When CdSiTeO6 (P312) is calculated with LAK, the enthalpy of formation is -1.9 eV atom⁻¹.
When CoCrNi3 (No. 8) is calculated with MEAM (force field), the volume is 11 A^3/atom.
We ran MACE-MPA-0 (machine-learned potential) on CdS2Zn (No. 156) and found that its volume is 23 A^3/atom.
We ran PET-OMat-S (machine-learned potential) on ScIn2AlN4 (R-3m) (+2.4% biaxial strain in the (0001) plane) and found that its volume is 12 A^3/atom.
We ran HSE12 on Cl4SeTe3Zr2 (No. 8) and found that its theoretical Eg is 1.2 eV.
When MoSe2Te6W3 (No. 156) (+2.4% uniaxial deformation along [1-100]) is calculated with r²SCANh, the theoretical Eg is 0.5 eV.
We ran DSH on AuBiS2 (No. 166) (biaxially strained by +0.75% in the (0001) plane) and found that its theoretical minimum direct band gap is 2.583 eV.
We ran HSE06@PBE on LiNa7O4 (No. 215) and found that its theoretical Eg is 3.7 eV.
When KLiZnTe2 (Cm) is calculated with PBEsol, the volume is 29 A^3/atom.
We ran PET-OMAD-S+D3(BJ) (machine-learned potential) on AgAsNa2 (No. 63) and found that its enthalpy of formation is -0.3 eV atom⁻¹.
We ran LDA on PdRu7 (No. 229) (remark: doubtful: it includes the strain energy of another functional's geometry) and found that its enthalpy of formation is 0.7 eV atom⁻¹.
We ran PET-MAD-S 1.6 (machine-learned potential) on Nb6PdTa (No. 139) and found that its second-order elastic constant C44 is 43.48 GPa, its Poisson's ratio (Hill) is 0.355, its longitudinal wave velocity of the polycrystalline aggregate is 4.537 km s⁻¹, its polycrystalline transverse sound velocity is 2.148 km s⁻¹ and its Debye temperature (elastic) is 276.2 K.
We ran r²SCAN on AgSO4 (I-4) (remark: doubtful) and found that its c is 4.683 Å.
When Al2VZr (No. 139) (in the TiVAl2 lattice) is calculated with HSE06, the lowest zone-centre optic mode frequency (negative when imaginary) is 48.73 cm^-1.
We ran optB88-vdW on IrPtRh2 (No. 10) and found that its theoretical Eg is 0.0 eV.
We ran r²SCAN on Nb4TaMo3 (P4/mmm) and found that its theoretical Eg is 0.0 eV.